Calculated properties

With SevenNet-l3i5 (machine-learned potential), we obtain for Mg6CoNiAu4 (space group I4/mmm) an elastic Debye temperature of 177.9 K.
Calculations on Pd₄Cu (space group Fmmm, #69) with DFT-r2SCAN yield an elastic Debye temperature of 274.4 K.
Calculations on TiAu₂Zn₂ (space group Cmcm, #63) with DFT-PBEsol yield an elastic Debye temperature of 234.6 K.
With PET-MAD-S 1.6 (machine-learned potential), we obtain for Rb₂BaCd₂S₄ (space group C2/m, #12) an elastic Debye temperature of 162.6 K.
With rigid-ion Morse (force field), we obtain for SrCaAl₂O₅ (space group Cm, #8) an elastic Debye temperature of 528.0 K.
Calculations on Ti₄InGa (space group C2/m, #12) with DFT-PBEsol yield an elastic Debye temperature of 400.6 K.
Calculations on TiBi₂ (space group Fddd, #70) with DFT-PBEsol yield an elastic Debye temperature of 228.4 K.
With MACE-MPA-0 (machine-learned potential), we obtain for NiRhAl4 (space group P4/mmm) an elastic Debye temperature of 402.0 K.
With DFT-PBEsol, we obtain for TaV₂Ge₆ (space group C222, #21) an elastic Debye temperature of 475.9 K.
Calculations on Zr₃Co₂Ga₄ (space group C2/m, #12) with DFT-PBEsol yield an elastic Debye temperature of 399.6 K.
Calculations on Ga2Ge2O7 (space group P21/c) with DFT-PBEsol yield an elastic Debye temperature of 461.5 K.
Calculations on ZrO₂ (zirconium dioxide) (space group Pbcn, #60) with DFT-HSE06 yield an elastic Debye temperature of 523.3 K.